{"formula": "ScAu₈Ga₂ (001)", "sg": "P-1, no. 2", "case": "14.8 Å film", "xc": "PBEsol", "WF [eV]": 4.67}
{"formula": "BaIrPtGa2", "sg": "P4/nmm", "case": "(100) surface, 4.4 Å film", "xc": "r²SCAN", "WF [eV]": 3.13}